Simulation summary

With GGA-PBEsol, we obtain for RbCuMgS<sub>2</sub> (Cmme) an elastic Debye temperature of 200.1 K.

With PET-OMat-S (machine-learned potential), we obtain for Li<sub>10</sub>SiP<sub>2</sub>Se<sub>12</sub> (P4<sub>2</sub>mc) (-0.5% [100] uniaxial strain) a volume of 22.7 Å³/atom.

With MACE-MPA-0 (machine-learned potential), we obtain for CdSb<sub>2</sub>O<sub>6</sub> (P-31m) a volume of 13.4 Å³/atom.

With vdW-DF-cx, we obtain for MgZn<sub>3</sub>S<sub>4</sub> (R3m) (remark: doubtful: it includes the strain energy of another functional's geometry) an energy of formation of -1.00 eV/atom.

Calculations on TiCoGe (P-62m) (under an applied pressure of 10 GPa) with MS1 yield a net moment of 0.32 μB/atom.

Calculations on Li2RaPbSe4 (I-42m) with GGA-PBEsol yield a density of 5.689 g/cm³, a mean distance to the nearest neighbour of 2.724 Å, a lattice constant a of 7.180 Å, a lattice constant c of 8.641 Å and a mean distance from the Pb site to its 4 nearest neighbours of 2.634 Å.

With MACE-MPA-0 (machine-learned potential), we obtain for MgCd2Zn2O5 (I-4m2) (-1.6% biaxial strain in the (001) plane) a volume of 13.9 Å³/atom.

With r2SCAN meta-GGA, we obtain for Zr<sub>4</sub>N<sub>2</sub>SbS (P-6m2) a density of states within about 0.2 eV of the Fermi level of 0.341 states/eV per atom.

Calculations on MnCo6Ga6 (Immm) with PET-OMat-S (machine-learned potential) yield a shear modulus (Hill average) of 48.34 GPa, a Young's modulus (Hill average) of 127.2 GPa, a Poisson's ratio (Hill average) of 0.316, a longitudinal speed of sound in a polycrystal of 4.724 km/s, a transverse speed of sound in a polycrystal of 2.449 km/s and an elastic Debye temperature of 346.2 K.

With HSEsol, we obtain for AuCuZn<sub>2</sub> (Pmmn) a calculated band gap of 0.00 eV.

Calculations on Zr<sub>4</sub>S<sub>2</sub>Se<sub>5</sub>Te (P3m1) with r2SCAN meta-GGA (remark: doubtful: it includes the strain energy of another functional's geometry) yield an energy of formation of -1.56 eV/atom.

With r2SCAN meta-GGA, we obtain for Mg<sub>2</sub>Hg<sub>3</sub>Se<sub>5</sub> (I-4m2) a volume of 28.2 Å³/atom.

Calculations on demicheleite-(Cl) (BiSCl) with rev-vdW-DF2 yield a mean electron mass of 0.76 m_e.

Calculations on NaPbHfNbO<sub>6</sub> (F-43m) with GGA-PBEsol (remark: doubtful) yield a mean electron mass of 0.53 m_e.

Calculations on Ag<sub>2</sub>Cu<sub>2</sub>TiS<sub>4</sub> (I-42m) with HSE06 hybrid DFT yield a volume of 20.2 Å³/atom.

With mBEEF, we obtain for Na<sub>3</sub>NiO<sub>2</sub> (P4<sub>2</sub>/mnm) a volume of 15.0 Å³/atom.